Calculated properties

K$_{3}$Pa$_{2}$PuTe$_{6}$ in C2/m by r2SCAN+rVV10 -> nearest neighbours (Pa–Te) 3.13 Å, nearest neighbours (Pu–Te) 3.18 Å, nearest neighbours (K–Te) 3.45 Å
Ni$_{2}$AgSn$_{4}$ in R-3m by DFT (r2SCAN) -> nearest neighbours (Ni–Sn) 2.59 Å, nearest neighbours (Ni–Ag) 2.69 Å